Formula	Space group	Theory	G [GPa]	Tensile modulus [GPa]	Poisson ratio	Crystallographic density Dx [g cm⁻³]	K [GPa]	Universal anisotropy factor AU
MoV3Nb	C2/m, no. 12	r²SCAN	38.3	107	0.39	7.69	167	1.6
BiPd6Ba2As	R-3m, no. 166	r²SCAN	19.3	53.5	0.39	8.40	77.4	1.5